Calculations on an O vacancy near the interface of amorphous SiO2 on amorphous InGaZnO4 (model 2) (2.3 Å into the amorphous InGaZnO4 from interface 1) with TASK (remark: one site in one model; shallow levels aren't counted; the defect moves or rebonds away from this site; a lower structure may be missing) yield an equilibrium charge state over the entire bandgap of amorphous InGaZnO4 of 2 e.